Task: estimate the GGA-PBEsol result for the asymmetric 59° grain boundary (-9 3 4)/(7 -1 -16) in C11b WSi2 (remark: not checked against measurements; a lower structure may exist).
Answer: grain-boundary energy γ_GB 2.4 J/m^2

Task: estimate the r²SCAN result for the Σ87 (11 -7 2)[11-2] symmetric tilt grain boundary in bcc Ta (remark: this method missed its lab check; may depend on the cell's size).
Answer: grain-boundary energy γ_GB 1.517 J/m^2 and V_exc per unit area 0.16 angstrom

Q: What does r²SCAN give for the CSL Σ=3 asymmetric tilt boundary in fcc Cu, with (557̄) of one grain facing (1̄1̄3) of the other and a common [11̄0] tilt axis (remark: this method missed its lab check)?
A: The grain-boundary energy γ_GB is 0.655 J/m^2 and the V_exc per unit area is 0.19 angstrom.

Task: estimate the RPBE result for the Σ17 (410) symmetric grain boundary with tilt axis [001] in fcc-Au (remark: the same calculation in r2SCAN missed its lab check).
Answer: grain-boundary energy, γ_GB 0.352 J/m^2

Q: What does r²SCAN give for the Σ51 (551)[1-10] symmetric tilt grain boundary in rock-salt TiN (remark: not checked against measurements)?
A: The grain-boundary energy γ_GB is 2.156 J/m^2 and the V_exc per unit area is 0.34 angstrom.

Q: What does r²SCAN give for the CSL Σ=3 asymmetric tilt boundary in fcc Rh, with (557̄) of one grain facing (1̄1̄3) of the other and a common [11̄0] tilt axis (remark: this method missed its lab check)?
A: The grain-boundary energy γ_GB is 1.236 J/m^2 and the V_exc per unit area is 0.22 angstrom.

Task: estimate the r²SCAN result for the asymmetric 48.6° grain boundary (2 -5 0)/(-14 -1 8) (Σ87) in CsCl-type RuAl (remark: not checked against measurements).
Answer: grain-boundary energy γ_GB 1.85 J/m^2

Task: estimate the r²SCAN result for the Σ37 (610)[001] symmetric tilt grain boundary in fcc Ir (remark: this method missed its lab check).
Answer: grain-boundary energy γ_GB 1.894 J/m^2 and V_exc per unit area 0.37 angstrom

Q: What does GGA-PBEsol give for Sigma-5 (210)[001] symmetric tilt grain boundary in face-centred cubic Ag (remark: the same calculation in r2SCAN missed its lab check)?
A: The grain-boundary energy, γ_GB is 0.707 J/m^2.

Task: estimate the r²SCAN result for the Σ3 (111)[1-10] symmetric tilt grain boundary in CsCl-type RhAl (remark: not checked against measurements).
Answer: grain-boundary energy γ_GB 1.667 J/m^2 and V_exc per unit area 0.40 angstrom

Task: estimate the r²SCAN result for the Σ39 (752)[-111] symmetric tilt grain boundary in CsCl-type IrAl (remark: not checked against measurements).
Answer: grain-boundary energy γ_GB 1.467 J/m^2 and V_exc per unit area 0.42 angstrom

Task: estimate the r²SCAN result for the (224̄1) twin grain boundary in WC-structured MoP (remark: not checked against measurements).
Answer: grain-boundary energy γ_GB 1.886 J/m^2 and V_exc per unit area 0.34 angstrom

Task: estimate the RPBE result for the Σ3 (111)[1-10] symmetric tilt grain boundary in bcc Mo (remark: the same calculation in r2SCAN missed its lab check).
Answer: grain-boundary energy, γ_GB 1.794 J/m^2

Task: estimate the HSE result for the Sigma 17 (334)[11̄0] symmetrical tilt GB in silicon with the diamond structure (remark: not checked against measurements; may depend on the cell's size).
Answer: grain-boundary energy, γ_GB 0.637 J/m^2

Task: estimate the GGA-PBEsol result for the (415̄1) twin boundary of WC-structured TaN (remark: not checked against measurements; a lower structure may exist).
Answer: grain-boundary energy, γ_GB 3.100 J/m^2

Q: What does GGA-PBEsol give for the asymmetric 59° grain boundary (-3 1 7)/(0 0 -1) in MnP-type NiSi (remark: not checked against measurements; a lower structure may exist)?
A: The grain-boundary energy γ_GB is 1.19 J/m^2.

Q: What does GGA-PBEsol give for the Σ37 (610)[001] symmetric tilt grain boundary in CsCl-type NiAl (remark: not checked against measurements)?
A: The grain-boundary energy, γ_GB is 1.034 J/m^2.

Q: What does GGA-PBEsol give for the (43-73) twin boundary in hcp Ru (remark: the same calculation in r2SCAN missed its lab check; a lower structure may exist; may depend on the cell's size)?
A: The grain-boundary energy, γ_GB is 2.139 J/m^2.

Q: What does RPBE give for the Σ11 (554)/(-1-18)[1-10] asymmetric tilt grain boundary in bcc Nb (remark: the same calculation in r2SCAN missed its lab check)?
A: The grain-boundary energy, γ_GB is 1.196 J/m^2.

Task: estimate the r²SCAN result for the Σ21 (111) twist grain boundary in diamond-cubic C (remark: not checked against measurements).
Answer: grain-boundary energy, γ_GB 3.447 J/m^2 and grain boundary expansion (excess volume per unit area) 0.14 angstrom

Q: What does RPBE give for the (431) twin boundary in C11b-structured MoSi₂ (remark: not checked against measurements)?
A: The grain-boundary energy, γ_GB is 1.418 J/m^2.

Task: estimate the GGA-PBEsol result for the Σ15 (5-12)[11-2] symmetric tilt grain boundary in fcc Al (remark: the same calculation in r2SCAN missed its lab check).
Answer: grain-boundary energy, γ_GB 0.528 J/m^2

Task: estimate the RPBE result for the asymmetric 46.4° grain boundary (12 -11 5)/(16 -3 -5) (Σ29) in bcc W (remark: not checked against measurements).
Answer: grain-boundary energy γ_GB 2.49 J/m^2

Q: What does RPBE give for the asymmetric 48.2° grain boundary (5 -7 1)/(-1 -1 1) (Σ15) in L12 Al3Li (remark: not checked against measurements)?
A: The grain-boundary energy γ_GB is 0.48 J/m^2.

Q: What does r²SCAN give for the asymmetric 51.7° grain boundary (6 -8 5)/(2 0 -1) (Σ25) in L12 Al3Sc (remark: not checked against measurements)?
A: The grain-boundary energy γ_GB is 1.1 J/m^2.

Task: estimate the GGA-PBEsol result for the Σ5 (210)[001] symmetric tilt grain boundary in θ-CuAl2 (remark: not checked against measurements).
Answer: grain-boundary energy, γ_GB 0.384 J/m^2

Task: estimate the r²SCAN result for the (314̄4) twinning boundary in Hf (hcp) (remark: this method missed its lab check).
Answer: grain-boundary energy γ_GB 0.994 J/m^2 and V_exc per unit area 0.11 angstrom

Task: estimate the GGA-PBEsol result for the (314̄1) twin interface in WC with the WC-type structure (remark: not checked against measurements).
Answer: grain-boundary energy, γ_GB 3.724 J/m^2

Q: What does RPBE give for the asymmetric 26.5° grain boundary (7 -12 4)/(-13 -6 2) (Σ19) in fluorite CoSi2 (remark: not checked against measurements)?
A: The grain-boundary energy γ_GB is 0.94 J/m^2.

Q: What does HSE give for the Σ9 (111)/(-1-15)[1-10] asymmetric tilt grain boundary in diamond-cubic Ge (remark: not checked against measurements)?
A: The grain-boundary energy, γ_GB is 0.614 J/m^2.

Q: What does RPBE give for [12̄10] symmetric tilt grain boundary with (303̄4) boundary plane in hcp Re (remark: the same calculation in r2SCAN missed its lab check; may depend on the cell's size)?
A: The grain-boundary energy, γ_GB is 1.402 J/m^2.